Calculated properties

Ru_2 on single-layer MoSe2, most favorable adsorption geometry found, cluster unreacted with the surface
functional: r2SCAN+rVV10
remark: this method missed its lab check; rests on an intact structure that is metastable against reacting with the surface; the flat form isn't level
cluster binding energy per atom vs. separated adatoms on the surface (positive = bound): 0.27 eV
dissociation energy for loss of one atom as an isolated adatom: 0.54 eV
formation energy per atom with respect to bulk metal: 3.95 eV
Eb/n relative to isolated gas-phase atoms (positive = bound): 2.73 eV

bare, unpassivated amorphous InGaZnO4, Co atom (bonded to 5 C and Co; one of 2 alike) of intact adsorbed dicobalt hexacarbonyl tert-butylacetylene, surface concentration Γ = 0.86 nm⁻²
functional: HSE06 ΔSCF on r2SCAN+rVV10 geometries
remark: not checked against measurements; one small patch, and a learned potential made the glass; less sure for a transition metal in a compound
core-level Co 2p3/2 binding-energy shift (relative to Co bonded to 5 C and Co in gaseous CCTBA): -0.05 eV

hydroxylated (-111) surface of monoclinic HfO2 with 2.3 terminal OH/nm², 2.3 bridging OH/nm² and 2.3 H2O/nm², band of the O-H stretch of hydrogen-bonded OH bonded to two Hf (3 modes per cell), in-plane cell area of 1.3 nm²
functional: r2SCAN+rVV10
remark: not checked against measurements
IR band intensity per simulation cell (electric field along the surface normal): 43 km/mol

bare TiN(100), reaction MoOF4 → MoOF3* + F*, 1.16 nm² cell
functional: rev-vdW-DF2//r2SCAN+rVV10
remark: not checked against measurements
reaction energy to the adsorbed products, relative to the separated reactants: -4.56 eV

zinc-blende GeSi (F-43m, cubic), Y-for-Si substitution, ordered structure, charge state +1, off-center Y, free-carrier scattering neglected
functional: r2SCAN + T-matrix and Boltzmann transport
remark: this method missed its lab check on dopants that give free carriers; rough, as its electronic state depends on the k-points; the real, disordered material conducts heat much less well; sensitive to a small gap between the defect's levels
defect density required to reduce the lattice thermal conductivity by 10% at room temperature: 1.1e+18 per cm³
defect density required to reduce the lattice thermal conductivity by 50% at room temperature: 1.7e+19 per cm³

the gas-phase dissociative ionization e⁻ + AsH2Me → AsH2 + CH3⁺ + 2 e⁻
functional: r2SCAN-D4//ωB97X-D3(BJ)
remark: not checked against measurements
0 K thermochemical limit for the reaction: 12.59 eV

the 180° domain wall on (100) in polar orthorhombic (Pca21) Hf0.5Zr0.5O2, with the tetragonal pattern kept and the polar layers in register, cations ordered in planes that alternate along c, at +2% biaxial strain across the polar axis
functional: LDA on r2SCAN+rVV10 geometries
remark: not checked against measurements; the cell's two walls differ
γDW: 218.1 mJ/m²
coherent domain-wall motion barrier per step, with O kept in its cation tetrahedron: 133.6 mJ/m²

solid-state V(C5H5)2, molecular crystal, space group P21/c, Z = 2 in the primitive cell
functional: PBE0-D4//rev-vdW-DF2
remark: the same calculation in rev-vdW-DF2 missed its lab check on differences between like compounds; melting and decomposition are ignored; this method overstates metal-organics' vapor pressures, on average over tenfold; a very soft mode may overstate the entropy and pressure
vapour pressure at 0 °C expressed as log₁₀(p/Pa): 1.3
vapour pressure at 25 °C expressed as log₁₀(p/Pa): 2.4
vapour pressure at 50 °C expressed as log₁₀(p/Pa): 3.3
vapour pressure at 100 °C expressed as log₁₀(p/Pa): 4.8
temperature giving 1 Torr saturation vapor pressure over the solid: 292 K

electron-impact cracking of ZrHF gas to ZrH⁺ + F + 2e⁻
functional: CCSD(T)//ωB97X-D3(BJ)
remark: not checked against measurements
0 K thermochemical limit for the reaction: 13.43 eV

bare bixbyite In2O3(111), reaction In* + 2 Zn(CH3)2(g) → [2 Zn in In's place, with 1 CH3 adsorbed]* + In(CH3)3(g) at a top In atom (originally bonded to 5 O), 1.78 nm² cell
functional: ωB97M-V//r2SCAN+rVV10
remark: not checked against measurements; a state may be metastable
reaction energy of the conversion: -0.42 eV

2H-WS2 (P63/mmc) with N on 2.08% of the S sites (7.7×10²⁰ cm⁻³), bulk layered crystal, periodic array of neutral dopants, at the undoped r2SCAN+rVV10 lattice, no spin-orbit coupling
functional: HSE06 on r2SCAN+rVV10 geometries
remark: not checked against measurements; its carriers are neither clearly free nor bound; the valence band edge is ill-defined
change in energy with doping of the lowest level arising from valence band edge splitting: -0.725 eV
weight of the lowest split VBM level in the spectral function: 16 %
ΔE on doping of the 2nd-lowest split VBM level: 0.260 eV
weight of the second-lowest split VBM level in the spectral function: 81 %

β-Si3N4(0001) covered with NH2 (6.0 nm⁻²) and NH (6.0 nm⁻²), band of the symmetric C-H stretch of CH3 bonded to N (mixed with the C-H stretch of CH3 bonded to N; 2 modes per cell) at the reacting site after the step N-H* + HfCp(NMe2)3 → N-Hf(C5H5)(NMe2)2* + HNMe2, in-plane cell area of 1.5 nm²
functional: r2SCAN+rVV10
remark: the product may have lower forms
avg. bond length (stretching bonds): 1.103 Å
Cartesian force constant of the bonded pair projected onto the bond axis: 26.8 eV/Å²
proportion of the band due to the named motion: 79 %

O at the Σ11 STGB (boundary plane (332), tilt axis [1-10]) in fcc Cu, interstitial, 3.34 solute atoms/nm²
functional: r2SCAN + Landauer transport
remark: this method missed its lab check on pure metals' clean boundaries; may not be converged
segregation-induced change in GB specific resistance: 0.29 fΩ m²
areal resistance: 0.473 fΩ m²
mean electron reflectivity: 34.7 %
G/A (Landauer): 0.7333 ×10¹⁵ S/m²

missing O atom with F added, near the boundary of amorphous HfO2 on amorphous In3GaZn2O8, 5.1 Å into the a-HfO2 from interface 1
functional: HISS
remark: one site in one model; the defect moves or rebonds away from this site; a lower structure may be missing; not checked against measurements
reaction energy of passivation with F2 as the atomic reservoir, EF at midgap of amorphous In3GaZn2O8 (negative if exothermic): -3.78 eV
energy change on passivation from HF, evolving 1/2 H2, with the Fermi level at midgap of amorphous In3GaZn2O8 (exothermic < 0): -0.74 eV

electron-impact ion-pair formation from gas-phase Pd(OH) giving Pd⁺ + OH⁻
functional: B2GP-PLYP-D3(BJ)//ωB97X-D3(BJ)
remark: not checked against measurements
0 K thermochemical limit for the reaction: 8.78 eV

Co + Nb system (two neutral atoms in free space), lowest state found, V(r)/(Z_1Z_2e²/4πε_0r)
functional: scalar-relativistic r2SCAN
remark: not checked against measurements
screening function φ(0.25 Å): 0.176
screening function φ(0.3 Å): 0.137
screening function φ(0.35 Å): 0.106
screening function φ(0.4 Å): 0.0847
screening function φ(0.45 Å): 0.0681
screening function φ(0.5 Å): 0.0552